{"formula": "indium mononitride", "sg": "P63mc, No. 186", "case": "carbon on the nitrogen site at the (10-10) inversion domain boundary (IDB*), charge state -1", "xc": "r2SCAN", "carbon Bader net charge at the nearest site to the fault plane [e]": -1.53, "d_min(C–X) at the site nearest the fault plane, X = any neighboring atom [Å]": 2.13, "QTAIM charge of C at a site remote from the fault [e]": -1.51, "shortest bond length of C in the bulk-like region away from the fault [Å]": 2.147}
{"formula": "hydroxylated monoclinic HfO2(-111), with 2.3 terminal OH and 2.3 bridging OH per nm²", "case": "reaction O-H* + TaCl5 → O-TaCl4* + HCl (first ligand exchange), 1.31 nm² cell", "xc": "ωB97M-V//r2SCAN+rVV10", "remark": "not checked against measurements; other bonds change too", "adsorption energy of the reactant before it reacts (negative values mean binding) [eV]": -3.26, "ΔE_rxn from the separated reactants to the separated products [eV]": -1.45, "ΔE_rxn from the separated reactants to the adsorbed products, prior to desorption [eV]": -2.12, "E_des (product) [eV]": 0.67}
{"formula": "adsorbed SiH3CH2CHCH2 on the Si-terminated (011) facet of PtSi (axes chosen so that b < a < c)", "xc": "detailed balance with unit sticking on RPBE//rev-vdW-DF2", "remark": "the same calculation in rev-vdW-DF2 missed its lab check on binding energies", "log10(kd/s⁻¹) for desorption at 200 °C": 10.5, "log10(kd/s⁻¹) for desorption at 300 °C": 11.8, "log10(kd/s⁻¹) for desorption at 400 °C": 12.8}
{"formula": "interstitial C inside the layer in free-standing monolayer 2H-WSe2", "xc": "r2SCAN+rVV10", "remark": "the same atoms are lower as another defect; not checked against measurements", "formation energy when neutral (from graphite) [eV]": 3.70}
{"formula": "CH3CC on Si-terminated Mo3Si(110)", "xc": "RPBE//rev-vdW-DF2", "remark": "the same calculation in rev-vdW-DF2 missed its lab check", "reaction energy of formation from gaseous CH4 and gaseous H2 [eV]": 4.23}
{"formula": "H-capped silicon (100)-(2×1) surface, one H on each atom of the dimers", "case": "reaction Si-H* + RuCp2 → Si-Ru(C5H5)* + CpH (RuCp2 = bis(cyclopentadienyl)ruthenium), lateral cell area: 1.18 nm²", "xc": "optB88-vdW//r2SCAN+rVV10", "remark": "not checked against measurements", "energy of the adsorbed products relative to the separated reactants [eV]": 0.91, "ΔE_rxn (separated reactants → separated products) [eV]": 1.63, "byproduct desorption energy, E_des [eV]": 0.72}
{"formula": "non-crystalline In–Ga–Zn oxide with [In]:[Ga]:[Zn] = 1:1:2", "case": "H atom (neighbours Ga at 1.61 Å (which has 3 O), Ga at 1.79 Å (4 O); nearest O at 2.48 and 2.49 Å) at an O vacancy holding one H (charge 0; as H on metal; the missing O was bonded to 2 Ga and 1 Zn; nearest metals In at 1.9 Å, Zn at 2.2 Å, Ga at 2.7 Å, In at 3.0 Å and Ga at 3.1 Å)", "xc": "r2SCAN", "remark": "not checked against measurements; a learned potential made the glass; it may ionize in a larger cell; this form is never the stable one in HSE06", "one-third of the trace of the ¹H hyperfine tensor [MHz]": 5.1, "¹H A-tensor principal value (smallest by absolute value) [MHz]": 4.1, "principal ¹H hyperfine coupling constant of intermediate magnitude [MHz]": 4.2, "largest-magnitude eigenvalue of the ¹H hyperfine matrix [MHz]": 7.0}
{"formula": "MoH2Cp2/purge/O2/purge/H2/purge recipe for thermal ALD of Mo on Mo(321)", "case": "doses: 10 Pa for 2 s then 100 Pa for 10 s then 100 Pa for 10 s, with 5 s purges", "xc": "a mean-field microkinetic model on r2SCAN+rVV10//rev-vdW-DF2 (worse than guessing on published processes)", "remark": "this model missed its lab check; every site acts as a step edge in the model; the precursor already loosens a ligand as it lands; the model has no sink for the precursor's carbon, so any that stays limits growth; saturation is unsure, as dense layers rebuild the surface; no growth of Mo, with solid MoO2 favoured; that may be false, as this functional puts deposition too far uphill", "net growth per cycle (GPC) of Mo at 100 °C [atoms/nm²]": 0.00}
{"formula": "bare W(110)", "case": "reaction [C2H5S]* + Hf(NMe2)4 → NMe2* + [C2H5S]Hf(NMe2)3 (Hf(NMe2)4 = tetrakis(dimethylamido)hafnium) at a full inhibitor layer of ethanethiol (bound by EtSH → C2H5S* + ½ H2; 6.1 per nm²), 1.48 nm² cell, gas at 10 Pa", "xc": "transition-state theory on rev-vdW-DF2//r2SCAN+rVV10", "remark": "not checked against measurements; from a constrained structure, not a true saddle; with estimated vibrations", "lg(k/s⁻¹) for the reaction starting from the adsorbed state, 250 °C": -40.9}
{"formula": "parallel bilayer of MoSe2 on WSe2 sliding from AbA BcB to AbA CaC stacking", "case": "atomic planes listed from the bottom, A/B/C for anions, layers strained to share one in-plane unit cell", "xc": "LDA", "remark": "not checked against measurements; the LDA lacks long-range dispersion", "interlayer binding energy (in AbA BcB stacking) [meV/Å²]": 12.90}
{"formula": "amorphous Al2O3 with 7.2 OH per nm²", "case": "reaction [C2H3O2]* + MoOCl4 → Cl* + [C2H3O2]MoOCl3* at a full inhibitor layer of acetic acid (bound by AcOH + OH* → C2H3O2* + H2O; 5.4 per nm²), less one molecule per cell,, 1.11 nm² cell, gas at 10 Pa", "xc": "transition-state theory on HSE06-D3(BJ)//r2SCAN+rVV10", "remark": "not checked against measurements; one patch of a glass that a learned potential made; the product can fall back, so it assumes a further step that takes 1 s; the reference layer relaxed to a lower form; the slab has a lower form; with estimated vibrations", "log10 of the net rate per site in s⁻¹ at 250 °C, for this reaction in the absence of competing ones": -12.6, "log10 of the net rate per site in s⁻¹ at 400 °C, for this reaction in the absence of competing ones": -12.7, "log10 of the net rate per site in s⁻¹ at 550 °C, for this reaction in the absence of competing ones": -12.7}
{"formula": "gas-phase reaction GaMe2(NHMe) → GaHMe2 + HN=CH2", "xc": "transition-state theory on ωB97M(2)//PBE0-D3(BJ)", "remark": "not checked against measurements", "log10 of the high-pressure-limit unimolecular rate constant k∞ in s⁻¹ at 200 °C": -6.0, "log10 of the high-pressure-limit unimolecular rate constant k∞ in s⁻¹ at 300 °C": -2.7, "log10 of the high-pressure-limit unimolecular rate constant k∞ in s⁻¹ at 400 °C": -0.4}
{"formula": "reaction Ru(cymene)(chd)* + O* → Ru(chd)* + cyclo[C(CH(CH3)2)CHCHC(CH3)(O)CHCH]* on Ru(10-15)", "case": "chd: 1,3-cyclohexadiene, cymene: p-cymene", "xc": "rev-vdW-DF2", "remark": "this method missed its lab check; the barrier may be far too high, as the path may not begin at the reactant's lowest pose", "reaction barrier referenced to the separately adsorbed reactants [eV]": 2.90}
{"formula": "P21/c monoclinic phase of Hf0.5Zr0.5O2 with Lu dopants at 18.8% of cation sites and charge-neutralizing O vacancies at 4.69% of sites", "case": "no applied stress, one SQS realization with cell contents Hf13Zr13Lu6O61", "xc": "r2SCAN+rVV10", "remark": "not checked against measurements; the monoclinic phase is strongly distorted", "⟨ε∞⟩": 4.52}
{"formula": "alpha-quartz silicon(IV) oxide", "sg": "P3221, No. 154", "case": "B_Si-P_Si pair, charge -1, spin 1/2, about C1 symmetry, nucleus: B with 4 O at 1.46 to 1.49 Å, part of the defect, 2.83 Å from the atom with the most spin", "xc": "HSE06", "remark": "this charge is never the stable one; in a test radical the isotropic part was over 25% off the all-electron value", "isotropic ¹¹B hyperfine coupling constant [MHz]": -5.03, "axial part b of the boron-11 hyperfine tensor (where A∥ = a + 2b) [MHz]": 1.33}
{"formula": "two-atom system of uncharged Cu and Rh in free space", "case": "lowest state identified, negative values mean the rhodium end is negative", "xc": "scalar-relativistic r2SCAN", "electric dipole moment μ(r = 2.2 Å) [D]": 0.64}
{"formula": "interstitially incorporated O2 molecule in amorphous-phase InGaZnO4", "case": "in the configuration beside a void that for defect charge 0 is triplet-state O2, one oxygen atom having a 2.62 Å bond to indium and the other no bond to a metal", "xc": "DD-PBE0", "remark": "a learned potential made the glass; not checked against measurements, and a related check on crystals missed; one site in one model; includes a lasting rearrangement of the glass", "Ec − ε(0/-2) [eV]": 1.08, "Ec − ε(-1/-2) [eV]": 1.10}
{"formula": "NiPdAs", "sg": "P-62m", "case": "r2SCAN structure", "xc": "LAK", "ballistic-limit conductance per cross-sectional area, current crossing the (0001) plane [×10¹⁵ S/m²]": 0.629, "ballistic-limit conductance per cross-sectional area, current crossing the (10-10) plane [×10¹⁵ S/m²]": 0.535, "ballistic-limit conductance per cross-sectional area, current crossing the (11-20) plane [×10¹⁵ S/m²]": 0.554, "ballistic-limit conductance per cross-sectional area, current crossing the (10-11) plane [×10¹⁵ S/m²]": 0.592}
{"formula": "isolated slab with 8 metal-atom layers built from bulk P21/c ZrO2 in the (-111) orientation", "case": "pristine surfaces, 2D lattice optimized, areas of the initial as-cut cell", "xc": "one-shot HSE06 on r2SCAN+rVV10 orbitals and geometries", "remark": "this method missed its lab check; the k-mesh can miss a band edge", "bulk-referenced ionization potential (average of the two surfaces) [eV]": 7.89}
{"formula": "reactant complex of the gas-phase reaction Hf(N(CH3)2)3Cp + SiH3NHSiH3 → Hf(N(SiH3)2)(N(CH3)2)2Cp + HN(CH3)2", "case": "singlet; second reactant: a molecular model of an imide bridge; surface modeled: silicon nitride", "xc": "r2SCAN-D4//ωB97X-D3(BJ)", "remark": "not checked against measurements", "ΔH(298 K) relative to separated reactants [kJ/mol]": -30.9}
{"formula": "aluminium nitride", "case": "Be_Al-V_Al pair, M_tot = 1 μ_B at q = +1, M_tot = 0 μ_B at q = 0, metastable state at q = 0", "xc": "DD-r2SCAN", "remark": "the same atoms are lower as another defect", "ε(+1/0) − Ev [eV]": 2.12, "Ec − ε(+1/0) [eV]": 4.53}
{"formula": "a-InGaO (In:Ga = 1:5)", "case": "Ga atom (bonded to 4 O; 3.39 Å from the defect) at interstitial H (charge -1; as H on metal; nearest metals Ga at 1.5 Å, Ga at 2.8 Å, Ga at 3.1 Å, Ga at 3.3 Å and In at 3.4 Å)", "xc": "r2SCAN", "remark": "such values missed their lab check; a learned potential made the glass; usually not the lowest form at this charge", "⁷¹Ga NMR quadrupolar coupling parameter C_Q [MHz]": 4.5, "quadrupolar asymmetry parameter ηQ": 0.88}
{"formula": "SiCl(CH3)3(a) → Si(CH3)3(a) + Cl(a) on the Ir(111) facet", "xc": "harmonic transition-state theory on optB88-vdW//rev-vdW-DF2", "remark": "the same calculation in rev-vdW-DF2 missed its lab check on barriers", "log10 of the rate constant of the forward reaction in s⁻¹ at 200 °C": 3.4, "log10 of the rate constant of the forward reaction in s⁻¹ at 300 °C": 4.9, "log10 of the rate constant of the forward reaction in s⁻¹ at 400 °C": 6.0, "log10 of the reverse rate constant in s⁻¹ at 300 °C, per site at unit coverages": 0.2, "common logarithm of the reaction probability per molecule striking the surface from the gas at 300 °C": -5.2}
{"formula": "bare TiN(100)", "case": "bis(ethylcyclopentadienyl)ruthenium adsorbed on a full inhibitor layer of hexanethiol (bound by HexSH → C6H13S* + ½ H2; 5.6 per nm²), less one molecule per cell,, 1.78 nm² cell", "xc": "r2SCAN+rVV10", "remark": "not checked against measurements", "adsorption energy of the intact molecule, negative when bound [eV]": -0.71}